First-principles data

## alpha-quartz SiO2, complex of a zirconium-for-silicon substitution and hydrogen at an interstitial site, charge state +1
DFT (r2SCAN) results
Bader atomic charge at a single Si site (distance to defect centre: 4.1 Å): 3.22 e
Bader atomic charge at a single Si site (distance to defect centre: 4.3 Å): 3.23 e

## (2×2)-O_hcp/Ru(0001) at θ_O = 0.25, Si atom (bonded to 2 H and 2 I, and to O of the surface) of intact adsorbed SiH2I2, θ = 0.99 nm⁻²
r2SCAN on r2SCAN+rVV10 geometries results
remark: at best metastable, as a reacted form is lower
Bader charge on Si in the ground state: 2.40 e
Bader charge of Si with the core hole (hole charge included): 1.42 e
gain in QTAIM electron population of the adsorbate due to the core hole (exaggerates the charge transfer): 0.82

## clean monoclinic HfO2(-111) surface, Si atom (in Cl3Si; bonded to 3 Cl, and to O of the surface) of reacted SiCl4 (split into Cl3Si (on Hf and O) and Cl (on Hf)), θ = 0.76 nm⁻²
r2SCAN on r2SCAN+rVV10 geometries results
remark: other products may be lower
Bader charge on Si in the ground state: 2.98 e
Bader charge of Si with the core hole (hole charge included): 2.62 e
gain in QTAIM electron population of the adsorbate due to the core hole (exaggerates the charge transfer): 0.32

## bare Si(100), with buckled dimers (p(2×2)), surface Si atom (bonded to 3 Si, and to Si of the adsorbate; 0.3 Å below the adsorbate-free surface's top heavy atom; one of 2 alike) beside intact adsorbed SiF2, coverage 0.85 per nm²
r2SCAN on r2SCAN+rVV10 geometries results
Bader charge on Si in the ground state: 0.03 e
Bader charge of Si with the core hole (hole charge included): -1.24 e
max–min spread in initial-state Si 2p3/2 chemical shifts among like atoms: 0.24 eV

## wurtzite AlN (space group P6_3mc), complex of a silicon-for-aluminum substitution and a nitrogen vacancy, charge 0, atom: Si with 3 N at 1.82 to 1.85 Å, part of the defect
DFT (r2SCAN) results
remark: the vacancy's electrons may be shared out unevenly
ground-state Bader charge of Si: 1.62 e

## 4H-SiC (space group P63mc), N on C's site next to P on C's site, 4H polytype, charge 0, on the C site with 4 Si at 1.89 Å and the C site with 4 Si at 1.88 to 1.90 Å
DFT (r2SCAN) results
Bader atomic charge at a single Si site (distance to defect centre: 3.6 Å): 2.65 e
average Bader charge of 2 C atoms 4.0 Å from the defect center: -2.74 e
average Bader charge of 2 C atoms 4.1 Å from the defect center: -2.77 e
Bader atomic charge at a single C site (distance to defect centre: 4.2 Å): -2.73 e
Bader atomic charge at a single Si site (distance to defect centre: 4.4 Å): 2.73 e
Bader atomic charge at a single C site (distance to defect centre: 4.5 Å): -2.69 e

## bare (010) surface of NiSi (space group Pnma, b < a and b < c), surface Si atom (bonded to 4 Ni and Si, and to F of the adsorbate; 0.1 Å above the adsorbate-free surface's top heavy atom) beside reacted CF3 (split into CF2 (on Si) and F (on Si)), θ = 0.89 nm⁻²
r2SCAN on r2SCAN+rVV10 geometries results
remark: the thin slab distorts; the surface is metastable, as it has a lower form; other products may be lower
Bader charge on Si in the ground state: 1.20 e
Bader charge of Si with the core hole (hole charge included): 0.52 e

## β-Si3N4(0001) with 6.0 F and 6.0 NH per nm², surface Si atom (bonded to 3 N, and to C of the adsorbate; 1.2 Å below the adsorbate-free surface's top heavy atom) beside reacted AlMe3 (split into C2H6AlF (with F from the slab, with no bond to the surface) and CH3 (on Si)), coverage 0.67 per nm²
r2SCAN on r2SCAN+rVV10 geometries results
remark: other products may be lower
Bader charge on Si in the ground state: 3.02 e
Bader charge of Si with the core hole (hole charge included): 2.76 e

## clean CoSi2(111) surface with Si–Co–Si trilayer termination, surface Si atom (bonded to 3 Co and 3 Si, and to Cl of the adsorbate; 0.1 Å below the adsorbate-free surface's top heavy atom) beside reacted AlMe2Cl (split into CH3AlCl (on Co and Si) and CH3 (on Si)), θ = 0.91 nm⁻²
r2SCAN on r2SCAN+rVV10 geometries results
remark: other products may be lower
Bader charge on Si in the ground state: 0.77 e
Bader charge of Si with the core hole (hole charge included): -0.16 e

## bare W(110), Si atom (in C6H15O3Si; bonded to 3 O, and to W of the surface) of reacted Si(OEt)4 (split into C6H15O3Si (on W) and C2H5O (on W)), coverage 0.88 per nm²
r2SCAN on r2SCAN+rVV10 geometries results
remark: other products may be lower
Bader charge on Si in the ground state: 1.94 e
Bader charge of Si with the core hole (hole charge included): 1.74 e
gain in QTAIM electron population of the adsorbate due to the core hole (exaggerates the charge transfer): 0.96

## Mo(110) slab with a p(2×1) array of O adatoms in threefold-coordinated hollows (½ monolayer), Si atom (bonded to 3 H, and to 2 Mo of the surface) of intact adsorbed Si2H6, θ = 0.89 nm⁻²
r2SCAN on r2SCAN+rVV10 geometries results
remark: partly dissociated, with a bond stretched by over 18%
Bader charge on Si in the ground state: 1.60 e
Bader charge of Si with the core hole (hole charge included): 0.70 e
gain in QTAIM electron population of the adsorbate due to the core hole (exaggerates the charge transfer): 0.94

## orthorhombic Si2N2O (space group Cmc2_1), complex of an oxygen antisite on the nitrogen site and a nitrogen vacancy, charge state 0
DFT (r2SCAN) results
remark: the vacancy's electrons may be shared out unevenly
Bader atomic charge at a single Si site (distance to defect centre: 1.3 Å): 1.89 e
Bader atomic charge at a single O site (distance to defect centre: 1.5 Å): -1.63 e
Bader atomic charge at a single Si site (distance to defect centre: 1.9 Å): 2.28 e
Bader atomic charge at a single O site (distance to defect centre: 2.2 Å): -1.63 e
Bader atomic charge at a single N site (distance to defect centre: 2.3 Å): -2.27 e
Bader atomic charge at a single Si site (distance to defect centre: 2.4 Å): 3.16 e